PBEsol run on rhombohedral CHf2 in R-3m, (11-20) face, 8.2 Å thick film finished: density of states within about 0.2 eV of the Fermi level = 0.744 states/eV per atom
LDA run on MoSi2-type AlAu2, (100) face, 6.7 Å thick film finished: density of states within about 0.2 eV of the Fermi level = 0.395 states/eV per atom